First-principles data

At the HSE level, strontium aluminum gallium arsenide (Sr3AlGaAs4) (space group Cm) (remark: doubtful: it includes the strain energy of another functional's geometry) shows an energy of mixing from Sr3Ga2As4 and Sr3Al2As4 in the C2/m structure of 0.620 meV/atom.